DFT results

| Crystal | Space group | Case | Method | Remark | Result |
|---|---|---|---|---|---|
| monoclinic Sc2Hf3NbN6 | C2/m, no. 12 | S_N (site 1 of 2), 1-in-18 replacement | DFT-HSE06 | - | density of states within about 0.4 eV of the Fermi level 0.189 states/eV per atom |
| rhombohedral perovskite LaCuO3 | - | Cl_Cu, 1-in-8 replacement | WC | - | density of states within about 0.4 eV of the Fermi level 0.185 states/eV per atom |
| Nb2PtNi | I4/mmm | neutral Nb-on-Ni antisite, 36-atom cell | DFT-HSE06 | - | density of states within about 0.4 eV of the Fermi level 0.580 states/eV per atom |
| hexagonal YbFe2 | P6_3/mmc, no. 194 | - | mBEEF | 4f moments left out | density of states within about 0.4 eV of the Fermi level 0.997 states/eV per atom; spin polarisation near the Fermi level -60.45 %; largest spin moment on one atom 2.419 μB |